Computed values

Compound & Space group & System & Method & Remark & E_form [eV] \\
\hline
tungsten molybdenum carbide (W3MoC4) & P-6m2, #187 & neutral vacancy on the C sublattice (next to 3 Mo and 3 W), 32-atom cell, from the pure elements & DFT (r2SCAN) & - & 2.75 \\
cadmium indium aluminum oxide (Cd3InAlO6) & R3m, #160 & neutral H interstitial defect, 33-atom cell, from the pure elements & DFT (r2SCAN) & doubtful & -0.03 \\
V3Ta2NbC6 & P4mm & neutral Ta vacancy (site 2 of 2), 48-atom cell, from the pure elements & DFT-PBEsol & - & 5.49 \\
Hf-Co-In compound HfCoIn5 & P4/mmm, #123 & neutral Co on the In site (12-fold site), 28-atom cell, from the pure elements & N12 & doubtful: it includes the strain energy of another functional's geometry & -0.06 \\